Within HSE06+D3(BJ), interstitial hydrogen near the interface of hexagonal BN on single-layer MoS₂ (0.5 Å into the h-BN from interface 1, bonded to 1 N at charge +1, bonded to 1 S at charge -1) (remark: one site in one model; includes a wider rearrangement of the stack; not converged with the cell's size; this method missed its lab check; includes rebonding) is found to have a configuration-coordinate difference ΔQ between the +1 and -1 charge states of 5.8 amu^½ Å.